Calculated properties

formula; system; functional; remark; binding energy of occupied level 13, counted from the highest, with levels of like energy grouped [eV]; binding energy of occupied level 14, counted from the highest, with levels of like energy grouped [eV]; binding energy of occupied level 15, counted from the highest, with levels of like energy grouped [eV]; binding energy of occupied level 16, counted from the highest, with levels of like energy grouped [eV]; binding energy of occupied level 17, counted from the highest, with levels of like energy grouped [eV]
gaseous Sn(OMe)3; name: trimethoxotin; G0W0@ωB97X-D3(BJ)//ωB97X-D3(BJ); not checked against measurements; 15.7; 17.0; 21.9; 30.0; 30.6